crystal & space group & system & functional & result \\
\hline
MnFe$_2$Co$_4$Ni$_2$ & No. 156 & - & PET-OMat-S (machine-learned potential) & elastic stiffness coefficient c$_{44}$ 61.38 GPa; ν (Hill average) 0.282; isotropic aggregate V$_P$ 5.386 km/s; isotropic aggregate V$_S$ 2.965 km/s; Debye temperature derived from elastic moduli 442.5 K \\
BiSb$_5$Te$_9$ & No. 156 & lattice parameters set to InSb$_5$Te$_9$ values & rVV10 & elastic stiffness coefficient c$_{44}$ 31.85 GPa; ν (Hill average) 0.263 \\
MgSn$_5$O$_6$ & No. 99 & - & MACE-MPA-0+D3(BJ) (machine-learned potential) & elastic stiffness coefficient c$_{44}$ 10.87 GPa; ν (Hill average) 0.332 \\
GaBSi$_4$As$_2$ & No. 82 & - & PET-MAD-S 1.6 (machine-learned potential) & elastic stiffness coefficient c$_{44}$ 73.38 GPa; ν (Hill average) 0.229; Vickers hardness (empirical model) 8.831 GPa; isotropic aggregate V$_P$ 6.619 km/s; isotropic aggregate V$_S$ 3.926 km/s; Debye temperature derived from elastic moduli 487.3 K \\
RbTlHg$_2$Sb$_2$ & No. 164 & - & MACE-MPA-0+D3(BJ) (machine-learned potential) & elastic stiffness coefficient c$_{44}$ 15.38 GPa; ν (Hill average) 0.320; isotropic aggregate V$_P$ 2.289 km/s; isotropic aggregate V$_S$ 1.178 km/s; Debye temperature derived from elastic moduli 122.9 K \\
NbRu$_5$RhAl$_5$ & No. 119 & - & SevenNet-l3i5 (machine-learned potential) & elastic stiffness coefficient c$_{44}$ 71.99 GPa; ν (Hill average) 0.347; isotropic aggregate V$_P$ 6.061 km/s; isotropic aggregate V$_S$ 2.935 km/s; Debye temperature derived from elastic moduli 406.6 K \\
Ac$_2$NOCl & No. 156 & - & SevenNet-l3i5 (machine-learned potential) & elastic stiffness coefficient c$_{44}$ 5.74 GPa; ν (Hill average) 0.339; isotropic aggregate V$_P$ 2.755 km/s; isotropic aggregate V$_S$ 1.361 km/s; Debye temperature derived from elastic moduli 158.3 K \\
Al$_7$Sb$_5$As$_2$ & No. 160 & - & MACE-MPA-0 (machine-learned potential) & elastic stiffness coefficient c$_{44}$ 23.08 GPa; ν (Hill average) 0.304; Vickers hardness (empirical model) 3.882 GPa; isotropic aggregate V$_P$ 4.765 km/s; isotropic aggregate V$_S$ 2.528 km/s; Debye temperature derived from elastic moduli 277.2 K \\
Pt$_2$Ni$_3$In$_4$ & No. 156 & - & MACE-MPA-0 (machine-learned potential) & elastic stiffness coefficient c$_{44}$ 36.84 GPa; ν (Hill average) 0.353; isotropic aggregate V$_P$ 3.705 km/s; isotropic aggregate V$_S$ 1.766 km/s; Debye temperature derived from elastic moduli 224.6 K \\
IrPt4Al5 & P4/mmm & - & PET-OMat-S (machine-learned potential) & elastic stiffness coefficient c$_{44}$ 74.54 GPa; ν (Hill average) 0.414 \\
RbKHgTe & No. 216 & - & r2SCAN meta-GGA & elastic stiffness coefficient c$_{44}$ 11.08 GPa; ν (Hill average) 0.254; isotropic aggregate V$_P$ 2.398 km/s; isotropic aggregate V$_S$ 1.376 km/s; Debye temperature derived from elastic moduli 135.4 K \\
Al$_3$Y$_3$AgCuHg & No. 174 & - & PET-MAD-S 1.6 (machine-learned potential) & elastic stiffness coefficient c$_{44}$ 59.67 GPa; ν (Hill average) 0.270; isotropic aggregate V$_P$ 4.507 km/s; isotropic aggregate V$_S$ 2.532 km/s; Debye temperature derived from elastic moduli 303.7 K \\
FeNiF$_6$ & No. 148 & - & SevenNet-l3i5 (machine-learned potential) & elastic stiffness coefficient c$_{44}$ 42.10 GPa; ν (Hill average) 0.089; isotropic aggregate V$_P$ 4.100 km/s; isotropic aggregate V$_S$ 2.754 km/s; Debye temperature derived from elastic moduli 383.4 K \\
CaYPd$_2$As$_2$ & No. 164 & - & PET-OMat-S (machine-learned potential) & elastic stiffness coefficient c$_{44}$ 25.02 GPa; ν (Hill average) 0.351; isotropic aggregate V$_P$ 4.184 km/s; isotropic aggregate V$_S$ 2.006 km/s; Debye temperature derived from elastic moduli 242.4 K \\
CrMo$_7$ & No. 123 & - & PET-OMat-S (machine-learned potential) & elastic stiffness coefficient c$_{44}$ 91.20 GPa; ν (Hill average) 0.307; isotropic aggregate V$_P$ 6.268 km/s; isotropic aggregate V$_S$ 3.310 km/s; Debye temperature derived from elastic moduli 443.8 K \\
Co2In2SnSb & R3m & - & MACE-MPA-0 (machine-learned potential) & elastic stiffness coefficient c$_{44}$ 41.46 GPa; ν (Hill average) 0.291; isotropic aggregate V$_P$ 4.112 km/s; isotropic aggregate V$_S$ 2.234 km/s; Debye temperature derived from elastic moduli 275.0 K \\
HfTa3O6 & R-3 & - & PET-OMat-S (machine-learned potential) & elastic stiffness coefficient c$_{44}$ 77.15 GPa; ν (Hill average) 0.296; isotropic aggregate V$_P$ 4.833 km/s; isotropic aggregate V$_S$ 2.602 km/s; Debye temperature derived from elastic moduli 357.3 K \\
K$_2$CrCl$_2$Br$_2$ & No. 139 & - & PET-OMat-S (machine-learned potential) & elastic stiffness coefficient c$_{44}$ 6.21 GPa; ν (Hill average) 0.300; isotropic aggregate V$_P$ 3.316 km/s; isotropic aggregate V$_S$ 1.773 km/s; Debye temperature derived from elastic moduli 190.5 K \\
Nb$_3$ZrSi$_2$Sn$_2$ & No. 187 & - & PET-OMat-S (machine-learned potential) & elastic stiffness coefficient c$_{44}$ 119.6 GPa; ν (Hill average) 0.308; isotropic aggregate V$_P$ 5.281 km/s; isotropic aggregate V$_S$ 2.779 km/s; Debye temperature derived from elastic moduli 340.4 K \\
Ce$_2$HfN$_2$S$_2$ & No. 139 & - & MACE-MPA-0 (machine-learned potential) & elastic stiffness coefficient c$_{44}$ 45.05 GPa; ν (Hill average) 0.227; isotropic aggregate V$_P$ 5.090 km/s; isotropic aggregate V$_S$ 3.024 km/s; Debye temperature derived from elastic moduli 380.2 K \\
V$_3$Hf$_3$GeSi$_2$ & No. 189 & - & PET-OMat-S (machine-learned potential) & elastic stiffness coefficient c$_{44}$ 55.90 GPa; ν (Hill average) 0.343; isotropic aggregate V$_P$ 4.860 km/s; isotropic aggregate V$_S$ 2.374 km/s; Debye temperature derived from elastic moduli 309.9 K \\
CaCoNiSi$_2$ & No. 119 & - & PET-OMat-S (machine-learned potential) & elastic stiffness coefficient c$_{44}$ 78.42 GPa; ν (Hill average) 0.263; isotropic aggregate V$_P$ 6.243 km/s; isotropic aggregate V$_S$ 3.542 km/s; Debye temperature derived from elastic moduli 473.9 K \\
VMoP$_2$ & No. 194 & lattice parameters set to MnMoP$_2$ values & PET-OMat-S (machine-learned potential) & elastic stiffness coefficient c$_{44}$ 217.3 GPa; ν (Hill average) 0.278; isotropic aggregate V$_P$ 7.433 km/s; isotropic aggregate V$_S$ 4.123 km/s; Debye temperature derived from elastic moduli 573.7 K \\
TlAt & Fm-3m & - & PBEsol+SOC & elastic stiffness coefficient c$_{44}$ 2.33 GPa; ν (Hill average) 0.334; isotropic aggregate V$_P$ 1.816 km/s; isotropic aggregate V$_S$ 0.906 km/s; Debye temperature derived from elastic moduli 87.03 K \\
TiW$_4$ & No. 87 & - & EAM (force field) & elastic stiffness coefficient c$_{44}$ 140.0 GPa; ν (Hill average) 0.277; isotropic aggregate V$_P$ 5.099 km/s; isotropic aggregate V$_S$ 2.834 km/s; Debye temperature derived from elastic moduli 371.5 K \\
Fe$_3$Co$_3$Pt$_2$Ni$_2$ & No. 99 & - & MACE-MPA-0 (machine-learned potential) & elastic stiffness coefficient c$_{44}$ 130.8 GPa; ν (Hill average) 0.338; isotropic aggregate V$_P$ 5.153 km/s; isotropic aggregate V$_S$ 2.551 km/s; Debye temperature derived from elastic moduli 368.7 K \\
Rb$_2$CaF$_2$I$_2$ & No. 139 & - & PET-MAD-S 1.6 (machine-learned potential) & elastic stiffness coefficient c$_{44}$ 9.05 GPa; ν (Hill average) 0.223; isotropic aggregate V$_P$ 3.068 km/s; isotropic aggregate V$_S$ 1.833 km/s; Debye temperature derived from elastic moduli 195.8 K \\
TiCuAg & No. 191 & - & PET-OMAD-S (machine-learned potential) & elastic stiffness coefficient c$_{44}$ 20.22 GPa; ν (Hill average) 0.361; isotropic aggregate V$_P$ 4.739 km/s; isotropic aggregate V$_S$ 2.207 km/s; Debye temperature derived from elastic moduli 301.8 K \\
MgZn8 & I4/mmm & - & PET-OMAD-S (machine-learned potential) & elastic stiffness coefficient c$_{44}$ 3.58 GPa; ν (Hill average) 0.467 \\
Al2SnTe & I-42d & - & SevenNet-0 (machine-learned potential) & elastic stiffness coefficient c$_{44}$ 14.70 GPa; ν (Hill average) 0.366; isotropic aggregate V$_P$ 3.749 km/s; isotropic aggregate V$_S$ 1.721 km/s; Debye temperature derived from elastic moduli 183.4 K \\
AuRhSe$_2$ & No. 194 & - & DFT (PBEsol) & elastic stiffness coefficient c$_{44}$ 11.82 GPa; ν (Hill average) 0.382; isotropic aggregate V$_P$ 3.825 km/s; isotropic aggregate V$_S$ 1.671 km/s; Debye temperature derived from elastic moduli 201.5 K \\
Na$_5$PO$_4$Te & No. 129 & - & MACE-MPA-0 (machine-learned potential) & elastic stiffness coefficient c$_{44}$ 19.19 GPa; ν (Hill average) 0.283; isotropic aggregate V$_P$ 4.511 km/s; isotropic aggregate V$_S$ 2.480 km/s; Debye temperature derived from elastic moduli 307.1 K \\